Simulation summary

* C on Si's site with added F near the interface of nitrided SiO2 on the polar faces of 4H-SiC, 0.7 Å into the 4H-SiC from interface 1, the Si face, (0001), of 4H-SiC against nitrided SiO2: TASK (remark: one site in one model; a metastable level in HSE06; the same calculation in HSE06 missed its lab check) transition level above valence band of 4H-SiC (+3/+2) 1.20 eV, transition level above valence band of 4H-SiC (+1/0) 1.17 eV, transition level above valence band of 4H-SiC (0/-1) 1.01 eV
* the gas-phase ion-pair formation e⁻ + Ni(OH)(hfac) → Ni(hfac)⁺ + OH⁻ + e⁻, hfac: hexafluoroacetylacetonato: B2GP-PLYP-D3(BJ)//ωB97X-D3(BJ) (remark: not checked against measurements) thermochemical threshold energy at 0 K 9.97 eV
* hydroxylated bixbyite In2O3(111), with 3.4 bridging OH per nm², C atom (in C4H13N2Si; bonded to 3 H and N; one of 4 alike) of the adsorbed product of the step O-H* + SiH(NMe2)3 → O-SiH(NMe2)2* + HNMe2, coverage 0.56 per nm²: PBEsol ΔSCF on r²SCAN+rVV10 geometries (remark: its lab check passed, but had no case like this; the product may have lower forms) core-level C 1s binding energy (from the vacuum level of the adsorbate-free surface, calibrated to one measured line) 290.07 eV
* porous organosilicate glass (SiCOH) with a CH3:Si ratio of 2:3 (Si₂₇C₁₈O₄₅H₅₄ model), reaction Si-CH3 + HBr → Si-Br + CH4 of one molecule with one Si-CH3 bond, attack on Si bonded to 3 O and 1 C, cleaving one 1.84 Å bond to C that carries 3 H and 1 Si, at 111°, 111° and 111° to that bond, site chosen for low TS energy: transition-state theory on r²SCAN+rVV10 (remark: not checked against measurements; the glass is a bond-switching model; no tunnelling or back reaction) log10 of the prefactor in s⁻¹ (including the zero-point term, 900 °C) 12.2